Q: What does r²SCAN+rVV10 give for Be1 C3 Mg2 N6 (Pc)?
A: The volumetric mass density is 2.42 g cm⁻³, the ΔE vs. competing phases is 52 meV per atom and the cohesion energy is 5.64 eV atom⁻¹.